First-principles data

Compound & Symmetry & Case & Theory & Direction-averaged lattice thermal conductivity at 300 K from the phonon BTE with a machine-learning interatomic potential [W m-1 K-1] & κ$_{L}$ along the highest-κ$_{L}$ direction (BTE, MLIP, 300 K) [W m-1 K-1] & κ$_{L}$ along the lowest-κ direction at 300 K (MLIP, BTE) [W m-1 K-1] & max-to-min anisotropy ratio of the phonon thermal conductivity at 300 K from BTE calculations with a machine-learned force field & Tr(κ$_{L}$)/3 of the isotope-pure crystal at 300 K from the phonon Boltzmann equation with an ML interatomic potential [W m-1 K-1] & Mean frequency-normalised phonon linewidth at 300 K from MLIP-based Boltzmann transport [%] \\
\hline
rhombohedral TaCu$_{3}$Te$_{3}$Se & R3m & temperature: 300 & Boltzmann equation in PET-MAD, on a structure that the potential relaxed and DFT didn't & 5.21 & 5.40 & 5.12 & 1.05 & 5.27 & 1.87 \\
tetragonal ordered ZnSe$_{0.5}$S$_{0.5}$ & I$\bar{4}$2d & temperature: 300 & Boltzmann equation in PET-MAD, on a structure that the potential relaxed and DFT didn't & 19.34 & 19.41 & 19.19 & 1.01 & 20.39 & 1.30 \\
rhombohedral AlInFeP$_{3}$O$_{12}$ & R3c & temperature: 300 & Boltzmann equation in PET-OMat, on a structure that the potential relaxed and DFT didn't & 3.52 & 3.82 & 3.37 & 1.13 & 3.52 & 2.28 \\
orthorhombic SnZrO$_{4}$ & Pmn2$_{1}$ & temperature: 300, grain: 20 & Boltzmann equation in PET-MAD, on a structure that the potential relaxed and DFT didn't & 20.66 & 28.53 & 16.01 & 1.78 & 21.20 & 1.33 \\
Tl4Al3Ge3O12Cl & P-43n & temperature: 300 & Boltzmann equation in PET-MAD, on a structure that the potential relaxed and DFT didn't & 0.99 & 0.99 & 0.99 & 1.00 & 0.99 & 4.95 \\
monoclinic RuFeP$_{8}$ & P2/m & temperature: 300 & Boltzmann equation in PET-MAD, on a structure that the potential relaxed and DFT didn't & 29.76 & 32.08 & 26.44 & 1.21 & 30.57 & 0.40 \\
Mg2Al2Ge3Te3O20 & Cmm2 & temperature: 300, grain: 20 & Boltzmann equation in PET-MAD, on a structure that the potential relaxed and DFT didn't & 18.62 & 18.66 & 18.55 & 1.01 & 19.10 & 0.85 \\
cubic BiCoTh & F$\bar{4}$3m & temperature: 300 & Boltzmann equation in PET-MAD, on a structure that the potential relaxed and DFT didn't & 6.98 & 6.98 & 6.98 & 1.00 & 6.98 & 1.90 \\